Within r2SCAN+rVV10, the etch step (*Ge)2(*GeH)GeH + HBr(g) → (*Ge)(*GeH)GeHBr + *GeH (HBr breaking the Ge-Ge back bond) on Ge(100)-2×1 with the dangling bond of every dimer atom saturated by one H (1.28 nm² surface cell) is found to have a final-state length of the newly formed Ge–Br bond of 2.35 Å and a final-state length of the newly formed Ge–H bond of 1.53 Å.